First-principles data

Si–Os pair (neutral atoms, isolated), in the lowest electronic state located
functional: scalar-relativistic r2SCAN
highest occupied orbital energy (1.2 Å apart): -4.54 eV
highest occupied orbital energy (1.3 Å apart): -3.87 eV
highest occupied orbital energy (1.4 Å apart): -4.78 eV
highest occupied orbital energy (1.5 Å apart): -4.54 eV
highest occupied orbital energy (1.6 Å apart): -4.41 eV
highest occupied orbital energy (1.8 Å apart): -4.73 eV

Al–Co pair (neutral atoms, isolated), in the lowest electronic state located
functional: scalar-relativistic r2SCAN
highest occupied orbital energy (0.15 Å apart): -4.17 eV
highest occupied orbital energy (0.2 Å apart): -4.17 eV
highest occupied orbital energy (0.25 Å apart): -2.95 eV
highest occupied orbital energy (0.3 Å apart): -5.67 eV
highest occupied orbital energy (0.35 Å apart): -5.50 eV
highest occupied orbital energy (0.4 Å apart): -5.18 eV

Co–Mo pair (neutral atoms, isolated), in the lowest electronic state located
functional: scalar-relativistic r2SCAN
highest occupied orbital energy (1.2 Å apart): -3.40 eV
highest occupied orbital energy (1.3 Å apart): -3.73 eV
highest occupied orbital energy (1.4 Å apart): -3.76 eV
highest occupied orbital energy (1.5 Å apart): -3.78 eV
highest occupied orbital energy (1.6 Å apart): -3.77 eV
highest occupied orbital energy (1.8 Å apart): -3.73 eV

Mg–Br pair (neutral atoms, isolated), in the lowest electronic state located
functional: scalar-relativistic r2SCAN
highest occupied orbital energy (0.5 Å apart): -1.93 eV
highest occupied orbital energy (0.7 Å apart): -2.23 eV
highest occupied orbital energy (0.8 Å apart): -2.59 eV
highest occupied orbital energy (0.9 Å apart): -2.77 eV
highest occupied orbital energy (1 Å apart): -2.93 eV
highest occupied orbital energy (1.1 Å apart): -3.13 eV

Ga–Cd pair (neutral atoms, isolated), in the lowest electronic state located
functional: scalar-relativistic r2SCAN
highest occupied orbital energy (0.7 Å apart): -5.28 eV
highest occupied orbital energy (0.8 Å apart): -5.90 eV
highest occupied orbital energy (0.9 Å apart): -5.67 eV
highest occupied orbital energy (1 Å apart): -5.22 eV
highest occupied orbital energy (1.1 Å apart): -5.52 eV
highest occupied orbital energy (1.2 Å apart): -5.26 eV

Te–Au pair (neutral atoms, isolated), in the lowest electronic state located
functional: scalar-relativistic r2SCAN
highest occupied orbital energy (1.5 Å apart): -5.21 eV
highest occupied orbital energy (1.6 Å apart): -5.12 eV
highest occupied orbital energy (1.8 Å apart): -5.07 eV
highest occupied orbital energy (2 Å apart): -5.10 eV
highest occupied orbital energy (2.2 Å apart): -5.17 eV
highest occupied orbital energy (2.4 Å apart): -5.25 eV

an isolated pair of neutral Ar and In atoms, lowest electronic state found
functional: scalar-relativistic r2SCAN
highest occupied orbital energy (2 Å apart): -2.68 eV
highest occupied orbital energy (2.2 Å apart): -2.73 eV
highest occupied orbital energy (2.4 Å apart): -2.78 eV
highest occupied orbital energy (2.6 Å apart): -2.84 eV
highest occupied orbital energy (2.8 Å apart): -2.90 eV
highest occupied orbital energy (3 Å apart): -2.94 eV

Sc–As pair (neutral atoms, isolated), in the lowest electronic state located
functional: scalar-relativistic r2SCAN
highest occupied orbital energy (1.2 Å apart): -3.41 eV
highest occupied orbital energy (1.3 Å apart): -3.05 eV
highest occupied orbital energy (1.4 Å apart): -3.47 eV
highest occupied orbital energy (1.5 Å apart): -3.77 eV
highest occupied orbital energy (1.6 Å apart): -3.77 eV
highest occupied orbital energy (1.8 Å apart): -3.94 eV

Zn–Zr pair (neutral atoms, isolated), in the lowest electronic state located
functional: scalar-relativistic r2SCAN
highest occupied orbital energy (0.7 Å apart): -3.99 eV
highest occupied orbital energy (0.8 Å apart): -3.77 eV
highest occupied orbital energy (0.9 Å apart): -3.73 eV
highest occupied orbital energy (1 Å apart): -3.66 eV
highest occupied orbital energy (1.1 Å apart): -3.54 eV
highest occupied orbital energy (1.2 Å apart): -3.37 eV

Re–Pt pair (neutral atoms, isolated), in the lowest electronic state located
functional: scalar-relativistic r2SCAN
highest occupied orbital energy (1 Å apart): -5.32 eV
highest occupied orbital energy (1.1 Å apart): -5.31 eV
highest occupied orbital energy (1.2 Å apart): -4.34 eV
highest occupied orbital energy (1.3 Å apart): -4.02 eV
highest occupied orbital energy (1.4 Å apart): -4.04 eV
highest occupied orbital energy (1.5 Å apart): -4.16 eV

isolated neutral Br–Br diatomic system, in the lowest electronic state located
functional: scalar-relativistic r2SCAN
highest occupied orbital energy (0.3 Å apart): -3.79 eV
highest occupied orbital energy (0.35 Å apart): -3.97 eV
highest occupied orbital energy (0.4 Å apart): -2.89 eV
highest occupied orbital energy (0.45 Å apart): -3.62 eV
highest occupied orbital energy (0.5 Å apart): -4.04 eV
highest occupied orbital energy (0.6 Å apart): -3.56 eV

S–K pair (neutral atoms, isolated), in the lowest electronic state located
functional: scalar-relativistic r2SCAN
highest occupied orbital energy (0.15 Å apart): -5.00 eV
highest occupied orbital energy (0.2 Å apart): -4.51 eV
highest occupied orbital energy (0.25 Å apart): -3.89 eV
highest occupied orbital energy (0.3 Å apart): -3.26 eV
highest occupied orbital energy (0.35 Å apart): -2.24 eV
highest occupied orbital energy (0.4 Å apart): -1.44 eV

Na–Mg pair (neutral atoms, isolated), in the lowest electronic state located
functional: scalar-relativistic r2SCAN
highest occupied orbital energy (1.4 Å apart): -2.86 eV
highest occupied orbital energy (1.5 Å apart): -2.81 eV
highest occupied orbital energy (1.6 Å apart): -2.75 eV
highest occupied orbital energy (1.8 Å apart): -2.92 eV
highest occupied orbital energy (2 Å apart): -2.90 eV
highest occupied orbital energy (2.2 Å apart): -2.89 eV

Al–Kr pair (neutral atoms, isolated), in the lowest electronic state located
functional: scalar-relativistic r2SCAN
highest occupied orbital energy (1.1 Å apart): -2.38 eV
highest occupied orbital energy (1.2 Å apart): -2.31 eV
highest occupied orbital energy (1.3 Å apart): -2.31 eV
highest occupied orbital energy (1.4 Å apart): -2.36 eV
highest occupied orbital energy (1.5 Å apart): -2.43 eV
highest occupied orbital energy (1.6 Å apart): -2.51 eV

an isolated pair of neutral In and W atoms, lowest electronic state found
functional: scalar-relativistic r2SCAN
highest occupied orbital energy (2.6 Å apart): -4.06 eV

isolated neutral Cu–Cu diatomic system, in the lowest electronic state located
functional: scalar-relativistic r2SCAN
highest occupied orbital energy (0.25 Å apart): -5.12 eV
highest occupied orbital energy (0.3 Å apart): -5.25 eV
highest occupied orbital energy (0.35 Å apart): -6.96 eV
highest occupied orbital energy (0.4 Å apart): -6.47 eV
highest occupied orbital energy (0.45 Å apart): -6.65 eV
highest occupied orbital energy (0.5 Å apart): -6.74 eV

Sn–Bi pair (neutral atoms, isolated), in the lowest electronic state located
functional: scalar-relativistic r2SCAN
highest occupied orbital energy (0.9 Å apart): -2.49 eV
highest occupied orbital energy (1 Å apart): -2.17 eV
highest occupied orbital energy (1.1 Å apart): -2.50 eV
highest occupied orbital energy (1.2 Å apart): -2.99 eV
highest occupied orbital energy (1.3 Å apart): -3.48 eV
highest occupied orbital energy (1.4 Å apart): -3.91 eV

As–Re pair (neutral atoms, isolated), in the lowest electronic state located
functional: scalar-relativistic r2SCAN
highest occupied orbital energy (0.35 Å apart): -2.61 eV
highest occupied orbital energy (0.4 Å apart): -2.92 eV
highest occupied orbital energy (0.45 Å apart): -2.99 eV
highest occupied orbital energy (0.5 Å apart): -3.47 eV
highest occupied orbital energy (0.6 Å apart): -4.51 eV
highest occupied orbital energy (0.7 Å apart): -4.53 eV

Al–Rb pair (neutral atoms, isolated), in the lowest electronic state located
functional: scalar-relativistic r2SCAN
highest occupied orbital energy (0.5 Å apart): -2.34 eV
highest occupied orbital energy (0.6 Å apart): -2.86 eV
highest occupied orbital energy (0.7 Å apart): -3.80 eV
highest occupied orbital energy (0.8 Å apart): -3.18 eV
highest occupied orbital energy (0.9 Å apart): -3.09 eV
highest occupied orbital energy (1 Å apart): -3.19 eV

Ru–I pair (neutral atoms, isolated), in the lowest electronic state located
functional: scalar-relativistic r2SCAN
highest occupied orbital energy (2.4 Å apart): -4.80 eV

an isolated pair of neutral N and Kr atoms, lowest electronic state found
functional: scalar-relativistic r2SCAN
highest occupied orbital energy (0.125 Å apart): -3.82 eV
highest occupied orbital energy (0.15 Å apart): -3.78 eV
highest occupied orbital energy (0.2 Å apart): -3.68 eV
highest occupied orbital energy (0.25 Å apart): -3.54 eV
highest occupied orbital energy (0.3 Å apart): -3.54 eV
highest occupied orbital energy (0.35 Å apart): -4.09 eV

an isolated pair of neutral Si and Cs atoms, lowest electronic state found
functional: scalar-relativistic r2SCAN
highest occupied orbital energy (0.25 Å apart): -2.83 eV
highest occupied orbital energy (0.3 Å apart): -3.26 eV
highest occupied orbital energy (0.35 Å apart): -2.89 eV
highest occupied orbital energy (0.4 Å apart): -2.10 eV
highest occupied orbital energy (0.45 Å apart): -2.16 eV
highest occupied orbital energy (0.5 Å apart): -3.15 eV

Li–Sb pair (neutral atoms, isolated), in the lowest electronic state located
functional: scalar-relativistic r2SCAN
highest occupied orbital energy (0.35 Å apart): -6.96 eV
highest occupied orbital energy (0.4 Å apart): -7.12 eV
highest occupied orbital energy (0.45 Å apart): -7.25 eV
highest occupied orbital energy (0.5 Å apart): -7.29 eV
highest occupied orbital energy (0.6 Å apart): -6.90 eV
highest occupied orbital energy (0.7 Å apart): -6.45 eV

Be–Y pair (neutral atoms, isolated), in the lowest electronic state located
functional: scalar-relativistic r2SCAN
highest occupied orbital energy (2.4 Å apart): -3.70 eV